Simulation summary

When the pre-reactive complex for the protonolysis reaction NbBr5 + CH3OH → Nb(CH3O)Br4 + HBr in the gas phase (in the singlet electronic state) is calculated with ωB97M-V//ωB97X-D3(BJ) (remark: not checked against measurements), the H − H(separated reactants) at 298 K is -77.8 kJ/mol. We ran r²SCAN + T-matrix and Boltzmann transport on Ca on Ga's site in ZnInGaO4 in R3m (ordered model, charge -1, no free-carrier scattering, 1e20 defects/cm³, averaged over directions) (remark: this method missed its lab check on dopants that give free carriers; the defect's scattering is probably a little low; the real, disordered material conducts heat much less well; probably a little high, from the phonon mesh) and found that its decrease in the lattice contribution to the thermal conductivity at 300 K is 11 % and its 1/κ_defective − 1/κ_pristine at 300 K is 4.9 m K/kW. We ran optB88-vdW//r²SCAN+rVV10 on the reaction OctSH → C8H17S* + H* (by S-H scission, opening one of the surface's Si-O bonds; OctSH = 1-octanethiol) on amorphous SiO2 with 4.1 OH per nm² (2.90 nm² cell) (remark: r2SCAN+rVV10 missed its lab check on barriers; a lower path may exist; one patch of a glass that a learned potential made; the slab has a lower form) and found that its ΔE‡ (from the adsorbed state) is 1.90 eV and its energy of the transition state with respect to the separated reactants is 0.58 eV. When the gas-phase ion-pair formation e⁻ + InMe3(thf) → InMe3⁻ + THF⁺ + e⁻ (thf: tetrahydrofuran) is calculated with B2GP-PLYP-D3(BJ)//ωB97X-D3(BJ) (remark: not checked against measurements), the 0 K thermochemical limit for the reaction is 9.75 eV. We ran r²SCAN-D4//ωB97X-D3(BJ) on the gas-phase electron-impact dissociative ionization Zr(NCO)4 + e⁻ → NCO⁺ + Zr(NCO)3 + 2e⁻ (remark: not checked against measurements) and found that its 0 K thermochemical limit for the reaction is 16.80 eV. When a Ga atom (neighbours O at 1.83, 1.90 and 1.90 Å; nearest metal Zn at 2.93 Å; 1.81 Å from the defect) with the most spin in its sphere at an O vacancy (charge +1; the missing O was bonded to 2 Ga and 1 Zn; nearest metals Ga at 1.8 Å, Zn at 2.2 Å, Ga at 2.3 Å, Zn at 3.1 Å and Ga at 3.1 Å) in amorphous InGaZnO_x (In/Ga/Zn molar ratio 1/3/6) is calculated with r2SCAN meta-GGA (remark: not checked against measurements; a learned potential made the glass; it may ionize in a larger cell; this method's Ga and In couplings were 30 to 70% too small in two measured radicals; the isotropic part lacks core polarization; this form is never the stable one in HSE06), the ⁶⁹Ga isotropic HFC constant is 2635 MHz, the gallium-69 principal hyperfine value of least magnitude is 2567 MHz, the ⁶⁹Ga hyperfine tensor eigenvalue of second-largest magnitude is 2568 MHz and the ⁶⁹Ga hyperfine principal value (largest in magnitude) is 2769 MHz. We ran r²SCAN on r²SCAN+rVV10 geometries on an unsupported 6-cation-layer (001) slab cleaved from ferroelectric o-Hf0.5Zr0.5O2 (Pca21) (alternating hafnium and zirconium planes, polar direction c, 1 by 2 cell of area 53 Å² in which the positive face gains 3 OH⁻ and the negative face gains 3 H⁺) (remark: not checked against measurements) and found that its total energy of the corresponding bulk phase relative to the bulk m-phase (P21/c) is 55.3 meV per cation. We ran r2SCAN meta-GGA on an O atom (neighbours Ga at 1.82 Å (which has 4 O), Zn at 1.99 Å (4 O), In at 2.16 Å (4 O); 3.06 Å from the defect) at an O vacancy (charge +1; the missing O was bonded to 1 In and 2 Ga; nearest metals Ga at 1.7 Å, In at 1.8 Å, Ga at 2.8 Å, Zn at 3.3 Å and Ga at 3.4 Å) in amorphous In-Ga-Zn oxide (In:Ga:Zn = 1:2:1) (remark: a learned potential made the glass; this form is never the stable one in HSE06) and found that its integrated s spin density within the atom's PAW sphere is 0.005 electrons and its p contribution to the atom's net spin in its projector augmented-wave (PAW) sphere is 0.075 electrons.